Calculated properties

1. Pb3HgS2Se2 [Cm]: GGA-PBE heat of formation -0.37 eV per atom
2. O8 Si1 Sn1 Ti2 [No. 35]: SevenNet-0+D3(BJ) (machine-learned potential) heat of formation -2.62 eV per atom
3. As1 Fe1 Pt1 [No. 189]: GGA-PBE heat of formation 0.03 eV per atom
4. SnO$_2$ (stannic oxide) [No. 15]: r²SCAN (remark: doubtful: it includes the strain energy of another functional's geometry) heat of formation -1.54 eV per atom [measured: SnO2 (rutile, P42/mnm): formation enthalpy -138.8 kcal/mol]
5. Cu4 S1 Se1 Te2 [No. 156]: MACE-MPA-0 (machine-learned potential) heat of formation -0.10 eV per atom
6. Nb3 Ru4 Ti1 [No. 65]: GGA-PBE heat of formation -0.35 eV per atom
7. Ag3 As2 Ca3 P1 [No. 143]: AM05 (remark: doubtful: it includes the strain energy of another functional's geometry) heat of formation -0.82 eV per atom
8. O6 Si2 Zr1 [No. 5]: GGA-PBEsol (remark: doubtful: it includes the strain energy of another functional's geometry) heat of formation -2.92 eV per atom
9. Li2Au3Cl6 [C2/m]: GGA-PBE heat of formation -0.65 eV per atom
10. Ag2CrOF4 [Cmc21]: PBE+U heat of formation -1.84 eV per atom
11. Pb3 Y1 [No. 221]: AM05 heat of formation -0.34 eV per atom [measured: formation enthalpy -112.1 kJ/mol (direct isoperibol calorimetry)]
12. Fe1 Ni7 [No. 65]: GGA-PBEsol heat of formation -0.03 eV per atom
13. NiZnSnO4 [Imma]: PBE+U heat of formation -1.79 eV per atom
14. In4P2AsSb [Cm]: GGA-PBE heat of formation -0.17 eV per atom
15. Ge11 Sn1 [No. 156]: GGA-PBEsol heat of formation 0.02 eV per atom
16. Hf1 S4 W1 [No. 7]: GGA-PBE heat of formation -0.79 eV per atom